We ran r2SCAN, calibrated on BFe5Si2 (I4/mcm) (element: Fe) and found that its δ_IS(⁵⁷Fe) is 0.24 mm/s.